At the r2SCAN meta-GGA level, monoclinic NaCa₂IO₆ [No. 14] shows a D_calc of 4.30 g/cc, an energy relative to competing phases of -37 meV atom⁻¹ and a cohesion energy of 4.35 eV/atom.
At the DFT (PBE) level, orthorhombic CsAgS (cesium silver sulfide) [No. 63] shows a D_calc of 3.48 g/cc, an energy relative to competing phases of -40 meV atom⁻¹ and a cohesion energy of 2.84 eV/atom.